Computed values

| Crystal | System | Theory | Remark | Result |
|---|---|---|---|---|
| bare Cu(111) | reaction Ru(EtCp)2 → C14H17Ru* + H* (by C-H scission; Ru(EtCp)2 = bis(ethylcyclopentadienyl)ruthenium) at a full inhibitor layer of thiophene (bound by thiophene → C4H3S* + ½ H2; 4.7 per nm²), 1.48 nm² cell, gas at 10 Pa | transition-state theory on r²SCAN+rVV10 | not checked against measurements; a higher saddle may lie on the way; an unconfirmed saddle; the inhibitors move aside, over an unknown barrier; with estimated vibrations | Arrhenius activation energy of the reaction from the adsorbed state (250 °C) 2.71 eV; log10 of the prefactor of the reaction from the adsorbed state in s⁻¹ (250 °C) 13.9; log10 of the rate constant of the reaction from the adsorbed state in s⁻¹ (250 °C) -12.3; log10 of the reverse rate constant in s⁻¹ (250 °C) 5.2; log10 of the reaction probability per collision (250 °C) -23.5 |
| clean Mo(110) surface | reaction [C6H5N]H* + Ta(NtBu)(NMe2)3 → [C6H5N]Ta(NtBu)(NMe2)2* + HNMe2 (Ta(NtBu)(NMe2)3 = (tert-butylimido)tris(dimethylamido)tantalum) at a full inhibitor layer of aniline (bound by aniline → C6H6N* + ½ H2; 2.6 per nm²), 1.54 nm² supercell, gas pressure 10 Pa | transition-state theory on optB88-vdW//r²SCAN+rVV10 | not checked against measurements; with estimated vibrations | Arrhenius activation energy of the reaction from the adsorbed state (250 °C) 1.42 eV; log10 of the rate constant of the reaction from the adsorbed state in s⁻¹ (250 °C) -4.0; log10 of the reverse rate constant in s⁻¹ (250 °C) 4.6; log10 of the reaction probability per collision (250 °C) -14.0 |
| amorphous HfO2 with 6.7 OH per nm² | reaction [C6H5O3P]H* + HfCl4 → [C6H5O3P]HfCl3* + HCl at a full inhibitor layer of phenylphosphonic acid (bound by PhPO3H2 + OH* → PC6H5O3* + H* + H2O; 3.3 per nm²), less one molecule per cell,, 1.19 nm² cell, gas at 10 Pa | transition-state theory on r²SCAN+rVV10 | not checked against measurements; one patch of a glass that a learned potential made; with estimated vibrations | Arrhenius activation energy of the reaction from the adsorbed state (250 °C) 0.60 eV; log10 of the prefactor of the reaction from the adsorbed state in s⁻¹ (250 °C) 13.1; log10 of the rate constant of the reaction from the adsorbed state in s⁻¹ (250 °C) 7.3; log10 of the reverse rate constant in s⁻¹ (250 °C) 10.5; Arrhenius activation energy of desorption of the gaseous product (250 °C) 0.33 eV; log10 of the prefactor of desorption of the gaseous product in s⁻¹ (250 °C) 15.9 |
| bare Ru(0001) | reaction Ru(EtCp)2 → C14H17Ru* + H* (by C-H scission; Ru(EtCp)2 = bis(ethylcyclopentadienyl)ruthenium) at a full inhibitor layer of phenylphosphonic acid (bound by PhPO3H2 → PC6H6O3* + ½ H2; 1.9 per nm²), 1.57 nm² cell, gas at 10 Pa | transition-state theory on optB88-vdW//r²SCAN+rVV10 | not checked against measurements; with estimated vibrations | Arrhenius activation energy of the reaction from the adsorbed state (250 °C) 1.75 eV; log10 of the rate constant of the reaction from the adsorbed state in s⁻¹ (250 °C) -4.0; log10 of the reverse rate constant in s⁻¹ (250 °C) 10.7; log10 of the reaction probability per collision (250 °C) -11.3 |
| alpha-cristobalite SiO$_{2}$(101) with 4.9 surface NH$_{2}$ sites/nm² | reaction Mo(CO)6 → Mo(CO)5* + CO, 1.63 nm² supercell, gas pressure 10 Pa | transition-state theory on rev-vdW-DF2//r²SCAN+rVV10 | this method missed its lab check on sticking probabilities; the slab has a lower form; the surface is metastable, as it has a lower form | Arrhenius activation energy of the reaction from the adsorbed state (250 °C) 1.07 eV; log10 of the rate constant of the reaction from the adsorbed state in s⁻¹ (250 °C) 2.4; log10 of the reverse rate constant in s⁻¹ (250 °C) 6.5; log10 of the reaction probability per collision (250 °C) -11.7 |
| bare a-Al$_{2}$O$_{3}$ | reaction Ru(tmm)(CO)3 → Ru(tmm)(CO)2* + CO (Ru(tmm)(CO)3 = tricarbonyl(trimethylenemethane)ruthenium), 1.11 nm² supercell, gas pressure 10 Pa | transition-state theory on HSE06-D3(BJ)//r²SCAN+rVV10 | r2SCAN+rVV10 missed its lab check on sticking probabilities; one patch of a glass that a learned potential made; the adsorbed molecule has a nearly broken bond | Arrhenius activation energy of the reaction from the adsorbed state (250 °C) 1.30 eV; log10 of the rate constant of the reaction from the adsorbed state in s⁻¹ (250 °C) 2.2 |
| AlN(0001), with NH2 on three in four of the top Al atoms and NH3 on the rest, carrying the product of N-H* + Mo(NMe2)4 → N-Mo(NMe2)3* + HNMe2 | reaction Mo(NMe2)3* + H2 → MoH(NMe2)2* + HNMe2, 1.00 nm² cell, gas at 10 Pa | transition-state theory on rev-vdW-DF2//r²SCAN+rVV10 | not checked against measurements; its electronic state is in doubt; the polar slab has an unscreened field; the precursor's own reaction is doubtful; the reference surface relaxed to a lower form | Arrhenius activation energy of the reaction from the adsorbed state (250 °C) 1.23 eV; log10 of the rate constant of the reaction from the adsorbed state in s⁻¹ (250 °C) -1.9; log10 of the reaction probability per collision (250 °C) -14.3 |
| clean TiN (100) facet | reaction Cu(dmap)2 → Cu(dmap)* + dmap* (Cu(dmap)2 = bis(1-dimethylamino-2-propoxo)copper), 1.78 nm² supercell, gas pressure 10 Pa | transition-state theory on r²SCAN+rVV10 | this method missed its lab check on sticking probabilities; a higher saddle may lie on the way; a lower path may exist; a structure isn't fully relaxed; the adsorbed molecule has a nearly broken bond | Arrhenius activation energy of the reaction from the adsorbed state (250 °C) 0.78 eV; log10 of the prefactor of the reaction from the adsorbed state in s⁻¹ (250 °C) 13.0; log10 of the rate constant of the reaction from the adsorbed state in s⁻¹ (250 °C) 5.5; log10 of the forward rate per site in s⁻¹, ignoring the reverse reaction (250 °C) 4.1 |
| bare cubic TaN(100), distorted | reaction [C2H5O]* + Hf(NMe2)4 → NMe2* + [C2H5O]Hf(NMe2)3 (Hf(NMe2)4 = tetrakis(dimethylamido)hafnium) at a full inhibitor layer of ethanol (bound by EtOH → C2H5O* + ½ H2; 7.8 per nm²), 1.54 nm² supercell, gas pressure 10 Pa | transition-state theory on optB88-vdW//r²SCAN+rVV10 | not checked against measurements; a structure isn't fully relaxed; a surface atom is drawn up, over an unknown barrier; from a constrained structure, not a true saddle; its electronic state is in doubt; the ideal slab's distortion is peculiar to this cell; with estimated vibrations | Arrhenius activation energy of the reaction from the adsorbed state (250 °C) 4.17 eV; log10 of the rate constant of the reaction from the adsorbed state in s⁻¹ (250 °C) -33.6; log10 of the reaction probability per collision (250 °C) -46.3 |
| silicon (100) surface, 2×1 dimer reconstruction, with one chlorine atom on each dimer atom | reaction Ru(tmm)(CO)3 → Ru(tmm)(CO)2* + CO (Ru(tmm)(CO)3 = tricarbonyl(trimethylenemethane)ruthenium), 1.18 nm² supercell, gas pressure 10 Pa | transition-state theory on optB88-vdW//r²SCAN+rVV10 | r2SCAN+rVV10 missed its lab check on sticking probabilities | Arrhenius activation energy of the reaction from the adsorbed state (250 °C) 1.72 eV; log10 of the rate constant of the reaction from the adsorbed state in s⁻¹ (250 °C) -2.6; log10 of the reverse rate constant in s⁻¹ (250 °C) 8.2; log10 of the reaction probability per collision (250 °C) -15.9 |
| amorphous MoO$_{3}$ with 4.1 OH/nm² (model of the native oxide on Mo) | reaction Ru(tmm)(CO)3 → Ru(tmm)(CO)2* + CO (Ru(tmm)(CO)3 = tricarbonyl(trimethylenemethane)ruthenium) at a full inhibitor layer of pyridine (bound by pyridine → C5H4N* + H*; 2.0 per nm²), 1.46 nm² supercell, gas pressure 10 Pa | transition-state theory on rev-vdW-DF2//r²SCAN+rVV10 | not checked against measurements; a structure isn't fully relaxed; its electronic state is in doubt; one patch of a glass that a learned potential made; with estimated vibrations | Arrhenius activation energy of the reaction from the adsorbed state (250 °C) 1.66 eV; log10 of the rate constant of the reaction from the adsorbed state in s⁻¹ (250 °C) -1.9 |
| hydroxylated wurtzite ZnO(0001) (5.6 bridging OH/nm²) | reaction O-[C3H9Si]* + MoCl5 → O-MoCl4* + [C3H9Si]Cl at a full inhibitor layer of (dimethylamino)trimethylsilane (bound by SiMe3(NMe2) + H* → SiC3H9* + C2H7N; 2.8 per nm²), 1.44 nm² supercell, gas pressure 10 Pa | transition-state theory on r²SCAN+rVV10 | not checked against measurements; a surface atom is drawn up, over an unknown barrier; from a constrained structure, not a true saddle; may be too low, as electrons probably enter the slab's coarsely sampled conduction band; other bonds change too; the polar slab has an unscreened field; the top may be a constrained point on the way into the layer; with estimated vibrations | Arrhenius activation energy of the reaction from the adsorbed state (400 °C) 1.20 eV; log10 of the prefactor of the reaction from the adsorbed state in s⁻¹ (400 °C) 11.4; log10 of the rate constant of the reaction from the adsorbed state in s⁻¹ (400 °C) 2.3; log10 of the reverse rate constant in s⁻¹ (400 °C) -8.9; log10 of the reaction probability per collision (400 °C) -11.7 |
| Cl- and NH-capped β-Si$_{3}$N$_{4}$(0001) (6.0 and 6.0 sites/nm², respectively) | reaction Cl* + RuO4 → RuO4Cl* (bound by one of its O in the place of that Cl), 1.50 nm² supercell, gas pressure 10 Pa | transition-state theory on rev-vdW-DF2//r²SCAN+rVV10 | this method missed its lab check on sticking probabilities; a lower path may exist | Arrhenius activation energy of the reaction from the adsorbed state (250 °C) 1.70 eV; log10 of the rate constant of the reaction from the adsorbed state in s⁻¹ (250 °C) -5.0; log10 of the reverse rate constant in s⁻¹ (250 °C) 0.3; log10 of the forward rate per site in s⁻¹, ignoring the reverse reaction (250 °C) -14.6 |
| bare NiAl(110) | reaction MoO2Cl2 → MoOCl2* + O* at a full inhibitor layer of aniline (bound by aniline → C6H6N* + ½ H2; 4.3 per nm²), 0.92 nm² cell, gas at 10 Pa | transition-state theory on optB88-vdW//r²SCAN+rVV10 | not checked against measurements; from a constrained structure, not a true saddle; the inhibitors move aside, over an unknown barrier; the top may be a constrained point on the way into the layer; with estimated vibrations | Arrhenius activation energy of the reaction from the adsorbed state (400 °C) 1.39 eV; log10 of the rate constant of the reaction from the adsorbed state in s⁻¹ (400 °C) 1.8; log10 of the reverse rate constant in s⁻¹ (400 °C) -2.5; log10 of the reaction probability per collision (400 °C) -12.2 |
| bare W(110) | reaction HfCp(NMe2)3 → C11H22HfN3* + H* (by C-H scission; HfCp(NMe2)3 = (cyclopentadienyl)tris(dimethylamido)hafnium) at a full inhibitor layer of 1-octanethiol (bound by OctSH → C8H17S* + ½ H2; 6.1 per nm²), less one molecule per cell,, 1.48 nm² cell, gas at 10 Pa | transition-state theory on rev-vdW-DF2//r²SCAN+rVV10 | not checked against measurements; from a constrained structure, not a true saddle; with estimated vibrations | Arrhenius activation energy of the reaction from the adsorbed state (250 °C) 5.12 eV; log10 of the rate constant of the reaction from the adsorbed state in s⁻¹ (250 °C) -41.1; log10 of the reaction probability per collision (250 °C) -56.2 |
| amorphous TiO2 with 4.1 OH per nm² | reaction Mo(C6H6)2 → Mo(C6H6)* + C6H6, 1.46 nm² cell, gas at 10 Pa | transition-state theory on r²SCAN+rVV10 | this method missed its lab check on sticking probabilities; a lower path may exist; a spin crossing wasn't calculated; an electron probably moves on adsorption; one patch of a glass that a learned potential made; the adsorbed molecule is an ion; the saddle covers only part of the step; the saddle may be that of another motion | Arrhenius activation energy of the reaction from the adsorbed state (250 °C) 1.05 eV; log10 of the prefactor of the reaction from the adsorbed state in s⁻¹ (250 °C) 13.1; log10 of the rate constant of the reaction from the adsorbed state in s⁻¹ (250 °C) 2.9 |
| amorphous WO$_{3}$, OH coverage 4.1 nm⁻² (native WOx model) | reaction O-H* + Ru(tmm)(CO)3 → O-Ru(CO)3(tmm·H)* (Ru(tmm)(CO)3 = tricarbonyl(trimethylenemethane)ruthenium) at a full inhibitor layer of 3-hexyne (bound by hexyne + H* → C6H11*; 2.7 per nm²), less one molecule per cell,, 1.46 nm² supercell, gas pressure 10 Pa | transition-state theory on optB88-vdW//r²SCAN+rVV10 | not checked against measurements; one patch of a glass that a learned potential made; with estimated vibrations | Arrhenius activation energy of the reaction from the adsorbed state (250 °C) 1.24 eV; log10 of the rate constant of the reaction from the adsorbed state in s⁻¹ (250 °C) 1.0; log10 of the reverse rate constant in s⁻¹ (250 °C) 7.1; log10 of the forward rate per site in s⁻¹, ignoring the reverse reaction (250 °C) -4.8 |
| hydroxylated m-ZrO$_{2}$($\bar{1}$11) with 4.5 × 10¹⁴ bridging OH/cm² | reaction Ru(acac)2(CO)2 → Ru(acac)(CO)2* + acac* (Ru(acac)2(CO)2 = bis(acetylacetonato)dicarbonylruthenium), 1.33 nm² supercell, gas pressure 10 Pa | transition-state theory on HSE06-D3(BJ)//r²SCAN+rVV10 | r2SCAN+rVV10 missed its lab check on sticking probabilities; a higher saddle may lie on the way; crowded by its periodic images; includes a rearrangement of the surface; the adsorbed molecule has a nearly broken bond | Arrhenius activation energy of the reaction from the adsorbed state (250 °C) 1.26 eV; log10 of the rate constant of the reaction from the adsorbed state in s⁻¹ (250 °C) 1.9; log10 of the forward rate per site in s⁻¹, ignoring the reverse reaction (250 °C) 1.9 |
| model of the native oxide film on cobalt, wurtzite CoO(0001) with bridging OH at a surface density of 5.7 nm⁻² | reaction O-H* + HfCp2Me2 → O-Hf(C5H5)2Me* + CH4 (HfCp2Me2 = bis(cyclopentadienyl)dimethylhafnium), 1.40 nm² supercell, gas pressure 10 Pa | transition-state theory on HSE06-D3(BJ)//r²SCAN+rVV10 | r2SCAN+rVV10 missed its lab check on sticking probabilities; an approximate top, which may be no true saddle; the saddle covers only part of the step | Arrhenius activation energy of the reaction from the adsorbed state (250 °C) 0.53 eV; log10 of the rate constant of the reaction from the adsorbed state in s⁻¹ (250 °C) 6.4; log10 of the reverse rate constant in s⁻¹ (250 °C) -5.4; log10 of the reaction probability per collision (250 °C) -3.9 |
| clean TiC (100) facet | reaction Ru(EtCp)2 → C14H17Ru* + H* (by C-H scission; Ru(EtCp)2 = bis(ethylcyclopentadienyl)ruthenium) at a full inhibitor layer of butanethiol (bound by BuSH → C4H9S* + H*; 2.5 per nm²), 1.21 nm² supercell, gas pressure 10 Pa | transition-state theory on rev-vdW-DF2//r²SCAN+rVV10 | not checked against measurements; an unconfirmed saddle; with estimated vibrations | Arrhenius activation energy of the reaction from the adsorbed state (250 °C) 2.26 eV; log10 of the rate constant of the reaction from the adsorbed state in s⁻¹ (250 °C) -8.6; log10 of the reverse rate constant in s⁻¹ (250 °C) 6.5; log10 of the forward rate per site in s⁻¹, ignoring the reverse reaction (250 °C) -14.9 |
| clean Co(0001) surface | reaction Ru(EtCp)2 → Ru(EtCp)* + EtCp* (Ru(EtCp)2 = bis(ethylcyclopentadienyl)ruthenium) at a full inhibitor layer of butylphosphonic acid (bound by BuPO3H2 → PC4H10O3* + ½ H2; 5.4 per nm²), 1.47 nm² supercell, gas pressure 10 Pa | transition-state theory on r²SCAN+rVV10 | not checked against measurements; a surface atom is drawn up, over an unknown barrier; from a constrained structure, not a true saddle; the top may be a constrained point on the way into the layer; with estimated vibrations | Arrhenius activation energy of the reaction from the adsorbed state (250 °C) 4.66 eV; log10 of the prefactor of the reaction from the adsorbed state in s⁻¹ (250 °C) 13.1; log10 of the rate constant of the reaction from the adsorbed state in s⁻¹ (250 °C) -31.8; log10 of the reaction probability per collision (250 °C) -46.5 |